DFT results

formula  symmetry  case  functional  remark  result
TiC  Fm-3m  randomly placed C vacancies, 12.0 per 100 lattice sites, or 24% of the C sites  GGA-PBEsol  -  Fermi-level DOS per atom 0.39 states/(eV atom)
Ta  Im-3m, cubic  Al randomly substituted for Ta, 12.0 for every 100 atomic sites of the perfect crystal  r2SCAN on PBEsol geometries  -  Fermi-level DOS per atom 0.98 states/(eV atom)
Al3Nb  I4/mmm  antisite disorder, D022 structure, long-range order parameter 0.50, where 1 is ordered and 0 random  r2SCAN on PBEsol geometries  a cell changed shape, which a film might not allow  Fermi-level DOS per atom 0.42 states/(eV atom); E − E_perfect per atom 0.265 eV/atom
TaN  Fm-3m  randomly placed Cl atoms on N sites, 2.9 per 100 lattice sites, or 6% of the N sites  r2SCAN on PBEsol geometries  the perfect host distorts too  Fermi-level DOS per atom 0.31 states/(eV atom)
Al3Ti  I4/mmm  free-standing 0.46 nm thick (112) film, D022 structure, 2 atomic layers  r2SCAN meta-GGA  magnetic here, unlike the bulk, perhaps spuriously; functionals differ widely on its moments  Fermi-level DOS per atom 0.380 states/(eV atom)
Ti5Si3  P6_3/mcm, hexagonal  chemical (antisite) disorder, chemical long-range order 0.76 on a scale from 0 for random to 1 for ordered  LDA on PBEsol geometries  -  Fermi-level DOS per atom 0.81 states/(eV atom); E − E_perfect per atom 0.228 eV/atom
TiAl in the amorphous state  -  generated by melt quenching  r2SCAN on PBEsol geometries  a learned potential made the glass  g(E_F) 0.84 states/(eV atom); energy above the P4/mmm crystal 0.227 eV/atom
ZrN  Fm-3m, cubic  unsupported 0.46-nm-thick nanosheet with (100) faces, made, number of atomic layers N = 2  RPBE on rescaled r2SCAN geometries  -  Fermi-level DOS per atom 0.518 states/(eV atom)
Ta2N  P-3m1, trigonal  H randomly substituted for N, defect-to-lattice-site ratio 3.0:100, corresponding to 9% of the nitrogen positions  GGA-PBEsol  -  Fermi-level DOS per atom 0.41 states/(eV atom)
IrAl  Pm-3m  free-standing 0.44 nm diameter [111] nanowire, 6 atoms per repeat, as Al3Ir3  RPBE on rescaled r2SCAN geometries  -  Fermi-level DOS per atom 0.904 states/(eV atom)
TiSi2  Fddd, orthorhombic  Ti randomly substituted for Si, defect-to-lattice-site ratio 11.9:100, corresponding to 18% of the silicon positions  r2SCAN on PBEsol geometries  a cell changed shape, which a film might not allow  Fermi-level DOS per atom 0.58 states/(eV atom)
RuSi  Pm-3m, cubic  unsupported 1.02-nm-thick nanosheet with (100) faces, made, 7-layer slab, Si-terminated on both sides  PBEsol + non-self-consistent spin-orbit coupling on rescaled r2SCAN geometries  functionals differ widely on its moments  Fermi-level DOS per atom 0.645 states/(eV atom)